ferroelectric orthorhombic hafnium dioxide, oxygen divacancy, charge-state-specific ground-state geometry | HSE (remark: not checked against measurements) | E_f(strained) − E_f(unstrained) for q = -2 at E_F = E_VBM, hydrostatic ΔV/V_0 = -1.5% -13 meV | E_f(strained) − E_f(unstrained) for q = -2 at E_F = E_VBM, hydrostatic ΔV/V_0 = +1.5% 11 meV | ΔE_form (-2% biaxial strain, (001) plane, q = -2, E_F at VBM) -251 meV | ΔE_form (+2% biaxial strain, (001) plane, q = -2, E_F at VBM) 75 meV | formation energy change ΔE_form at the VBM for defect charge -2 (uniaxial stress ∥ [100], -1% strain) -103 meV | formation energy change ΔE_form at the VBM for defect charge -2 (uniaxial stress ∥ [100], +1% strain) 85 meV
ZB gallium(III) arsenide, interstitial W atom, charge-state-specific ground-state geometry | HSE | change in defect formation energy at -1.5% volumetric strain under hydrostatic deformation, charge state 0 44 meV | change in defect formation energy at +1.5% volumetric strain under hydrostatic deformation, charge state 0 -40 meV | ΔE_f at -2% biaxial strain in the (001) plane, lowest-energy defect orientation, q = 0 75 meV | ΔE_f at +2% biaxial strain in the (001) plane, lowest-energy defect orientation, q = 0 -56 meV | strain-induced shift in formation energy for the lowest-energy defect orientation, uniaxial stress along [110], -1% strain, q = 0 13 meV | strain-induced shift in formation energy for the lowest-energy defect orientation, uniaxial stress along [110], +1% strain, q = 0 -18 meV
CsCl-type ruthenium aluminide, Re atom occupying an Al lattice site | GGA-PBEsol (remark: not checked against measurements) | ΔE_f at a hydrostatic volume change ΔV/V_0 = -1.5% 48 meV | ΔE_f at a hydrostatic volume change ΔV/V_0 = +1.5% -41 meV | ΔE_f at -2% biaxial strain in the (001) plane 83 meV | ΔE_f at +2% biaxial strain in the (001) plane -35 meV | formation energy relative to the unstrained crystal at -1% strain under [100] uniaxial stress 12 meV | formation energy relative to the unstrained crystal at +1% strain under [100] uniaxial stress -9 meV
diamond cubic Si (Fd-3m), interstitial N, in its lowest form at each charge | HSE | E_f(strained) − E_f(unstrained) for q = +1 at E_F = E_VBM, hydrostatic ΔV/V_0 = -1.5% 56 meV | E_f(strained) − E_f(unstrained) for q = +1 at E_F = E_VBM, hydrostatic ΔV/V_0 = +1.5% -55 meV | ΔE_f at -2% biaxial strain in the (001) plane, lowest-energy defect orientation, q = +1, E_F = E_VBM -171 meV | ΔE_f at +2% biaxial strain in the (001) plane, lowest-energy defect orientation, q = +1, E_F = E_VBM -111 meV | change in defect formation energy at -1% strain under uniaxial stress along [110] for charge state +1, most favorable orientation, Fermi level at the VBM -65 meV | change in defect formation energy at +1% strain under uniaxial stress along [110] for charge state +1, most favorable orientation, Fermi level at the VBM -26 meV
θ-aluminium oxide (#12), Mg atom occupying an Al lattice site, charge-state-specific ground-state geometry | HSE (remark: not checked against measurements) | E_f(strained) − E_f(unstrained) for q = -1 at E_F = E_VBM, hydrostatic ΔV/V_0 = -1.5% 101 meV | E_f(strained) − E_f(unstrained) for q = -1 at E_F = E_VBM, hydrostatic ΔV/V_0 = +1.5% -102 meV | ΔE_form (-2% biaxial strain, (001) plane, q = -1, E_F at VBM) 218 meV | ΔE_form (+2% biaxial strain, (001) plane, q = -1, E_F at VBM) -236 meV | formation energy change ΔE_form at the VBM for defect charge -1 (uniaxial stress ∥ [100], -1% strain) 19 meV | formation energy change ΔE_form at the VBM for defect charge -1 (uniaxial stress ∥ [100], +1% strain) -20 meV
hexagonal gallium(III) nitride, defect pair of interstitial N and a P atom occupying a N lattice site, charge-state-specific ground-state geometry | HSE (remark: not checked against measurements) | E_f(strained) − E_f(unstrained) for q = -1 at E_F = E_VBM, hydrostatic ΔV/V_0 = -1.5% 429 meV | E_f(strained) − E_f(unstrained) for q = -1 at E_F = E_VBM, hydrostatic ΔV/V_0 = +1.5% -419 meV | ΔE_form (-2% biaxial strain, (001) plane, q = -1, E_F at VBM) 836 meV | ΔE_form (+2% biaxial strain, (001) plane, q = -1, E_F at VBM) -1033 meV | change in defect formation energy at -1% strain under uniaxial stress along [100] for charge state -1, most favorable orientation, Fermi level at the VBM 52 meV | change in defect formation energy at +1% strain under uniaxial stress along [100] for charge state -1, most favorable orientation, Fermi level at the VBM -213 meV
zinc blende boron nitride, nitrogen–boron divacancy, charge-state-specific ground-state geometry | HSE (remark: not checked against measurements) | E_f(strained) − E_f(unstrained) for q = -1 at E_F = E_VBM, hydrostatic ΔV/V_0 = -1.5% -52 meV | E_f(strained) − E_f(unstrained) for q = -1 at E_F = E_VBM, hydrostatic ΔV/V_0 = +1.5% 32 meV | ΔE_f at +2% biaxial strain in the (001) plane, lowest-energy defect orientation, q = -1, E_F = E_VBM -256 meV | change in defect formation energy at -1% strain under uniaxial stress along [110] for charge state -1, most favorable orientation, Fermi level at the VBM -157 meV | change in defect formation energy at +1% strain under uniaxial stress along [110] for charge state -1, most favorable orientation, Fermi level at the VBM -67 meV
fcc nickel, Hf on a lattice site | RPBE (remark: this method missed its lab check) | ΔE_f at a hydrostatic volume change ΔV/V_0 = -1.5% 161 meV | ΔE_f at a hydrostatic volume change ΔV/V_0 = +1.5% -154 meV | ΔE_f at -2% biaxial strain in the (111) plane 316 meV | ΔE_f at +2% biaxial strain in the (111) plane -282 meV | formation energy relative to the unstrained crystal at -1% strain under [100] uniaxial stress 30 meV | formation energy relative to the unstrained crystal at +1% strain under [100] uniaxial stress -30 meV
rock salt titanium mononitride, N monovacancy | GGA-PBEsol (remark: not checked against measurements) | ΔE_f at a hydrostatic volume change ΔV/V_0 = -1.5% -14 meV | ΔE_f at a hydrostatic volume change ΔV/V_0 = +1.5% 5 meV | ΔE_f at -2% biaxial strain in the (001) plane -63 meV | ΔE_f at +2% biaxial strain in the (001) plane -16 meV | formation energy relative to the unstrained crystal at -1% strain under [100] uniaxial stress -8 meV | formation energy relative to the unstrained crystal at +1% strain under [100] uniaxial stress 1 meV
anatase titania (#141), Fe atom occupying a Ti lattice site, charge-state-specific ground-state geometry | HSE (remark: the supercell may bias an open shell's anisotropy; not checked against measurements) | change in defect formation energy at -1.5% volumetric strain under hydrostatic deformation, charge state 0 -24 meV | change in defect formation energy at +1.5% volumetric strain under hydrostatic deformation, charge state 0 19 meV | E_form(ε_biax = +2%) − E_form(ε_biax = 0), (001) plane, q = 0 -131 meV | change in defect formation energy at -1% strain under uniaxial stress along [100], charge state 0 2 meV | change in defect formation energy at +1% strain under uniaxial stress along [100], charge state 0 -41 meV
face-centered cubic metallic rhodium, Ti on a lattice site | GGA-PBEsol (remark: this method missed its lab check) | ΔE_f at a hydrostatic volume change ΔV/V_0 = -1.5% 28 meV | ΔE_f at a hydrostatic volume change ΔV/V_0 = +1.5% -29 meV | ΔE_f at -2% biaxial strain in the (111) plane 47 meV | ΔE_f at +2% biaxial strain in the (111) plane -64 meV | formation energy relative to the unstrained crystal at -1% strain under [100] uniaxial stress 5 meV | formation energy relative to the unstrained crystal at +1% strain under [100] uniaxial stress -9 meV
hcp ruthenium metal, Cd on a lattice site | GGA-PBEsol (remark: this method missed its lab check) | ΔE_f at a hydrostatic volume change ΔV/V_0 = -1.5% 149 meV | ΔE_f at a hydrostatic volume change ΔV/V_0 = +1.5% -150 meV | ΔE_f at -2% biaxial strain in the (001) plane 209 meV | ΔE_f at +2% biaxial strain in the (001) plane -219 meV | formation energy relative to the unstrained crystal at -1% strain under [100] uniaxial stress 35 meV | formation energy relative to the unstrained crystal at +1% strain under [100] uniaxial stress -42 meV
4H-SiC (P63mc), B on C's site next to P on Si's site, in its lowest form at each charge | HSE (remark: not checked against measurements) | change in defect formation energy at -1.5% volumetric strain under hydrostatic deformation, charge state 0 51 meV | change in defect formation energy at +1.5% volumetric strain under hydrostatic deformation, charge state 0 -51 meV | E_form(ε_biax = -2%) − E_form(ε_biax = 0), (001) plane, q = 0 114 meV | E_form(ε_biax = +2%) − E_form(ε_biax = 0), (001) plane, q = 0 -120 meV | strain-induced shift in formation energy for the lowest-energy defect orientation, uniaxial stress along [100], -1% strain, q = 0 23 meV | strain-induced shift in formation energy for the lowest-energy defect orientation, uniaxial stress along [100], +1% strain, q = 0 -23 meV
fcc copper, Mn on a lattice site | GGA-PBEsol (remark: this method missed its lab check) | ΔE_f at a hydrostatic volume change ΔV/V_0 = -1.5% 36 meV | ΔE_f at a hydrostatic volume change ΔV/V_0 = +1.5% -35 meV | ΔE_f at -2% biaxial strain in the (111) plane 58 meV | ΔE_f at +2% biaxial strain in the (111) plane -60 meV | formation energy relative to the unstrained crystal at -1% strain under [100] uniaxial stress 3 meV | formation energy relative to the unstrained crystal at +1% strain under [100] uniaxial stress -5 meV
L12 scandium trialuminide, Be atom occupying an Al lattice site | GGA-PBEsol (remark: not checked against measurements) | ΔE_f at a hydrostatic volume change ΔV/V_0 = -1.5% -50 meV | ΔE_f at a hydrostatic volume change ΔV/V_0 = +1.5% 48 meV | change in defect formation energy at -2% biaxial strain in the (001) plane, most favorable orientation -110 meV | change in defect formation energy at +2% biaxial strain in the (001) plane, most favorable orientation 97 meV | formation enthalpy change with uniaxial loading along [100] to -1% strain, for the preferred defect orientation -22 meV | formation enthalpy change with uniaxial loading along [100] to +1% strain, for the preferred defect orientation 20 meV
face-centered cubic iridium, Mn on a lattice site | GGA-PBEsol (remark: this method missed its lab check) | ΔE_f at a hydrostatic volume change ΔV/V_0 = -1.5% -90 meV | ΔE_f at a hydrostatic volume change ΔV/V_0 = +1.5% 78 meV | formation energy relative to the unstrained crystal at -1% strain under [100] uniaxial stress -28 meV | formation energy relative to the unstrained crystal at +1% strain under [100] uniaxial stress 21 meV